First-principles data

crystal	symmetry	system	functional	remark	result
GdTi4Fe5	P4/m	(100) surface	DFT-r2SCAN	-	work function Φ 2.83 eV
rhombohedral Li3MoO5	R-3m	-	G0W0 from r2SCAN	-	minimum over k of Ec(k) − Ev(k) in r2SCAN-based G0W0 5.43 eV; smallest vertical gap minus band gap by single-shot GW on r2SCAN orbitals 0.00 eV
BaYbInF7	P2/c	-	DFT-r2SCAN	with spin-orbit coupling	energy relative to the most stable decomposition products 98 meV per atom
tetragonal Ba2SnMo2N4	P4/mnc	-	DFT-r2SCAN	-	net magnetization 0.00 μ_B/atom
monoclinic RbFe12Si16O48	C2	-	r2SCAN+U+rVV10	-	elastic shear modulus 25 GPa; modulus of elasticity in tension 67 GPa
tetragonal TaFe2Rh	P4/mmm	-	DFT-r2SCAN	-	formation energy -0.22 eV per atom
monoclinic CaMoN3	C2/m	-	DFT-HSE06	-	calculated bandgap energy 1.75 eV
SiCl4	Pbcn	-	DFT-r2SCAN	-	compression modulus 3 GPa
ScFe	C2/m	-	DFT-r2SCAN	the magnetic order is undecided	largest local moment 2.58 Bohr magnetons; Fermi-level spin polarization magnitude 8 %; energy of the lowest non-ferromagnetic order relative to the ferromagnetic state 1 meV per magnetic atom
tetragonal NiBe3O	P-4m2	-	DFT-r2SCAN	the magnetic order is undecided	net magnetization 0.00 μ_B/atom
rhombohedral AcNi2Ge	R-3m	-	DFT-r2SCAN	-	compression modulus 96 GPa
CuCrF8	I4/m	-	r2SCAN+U+rVV10	-	ρ 3.36 g/cc; energy relative to the most stable decomposition products 24 meV per atom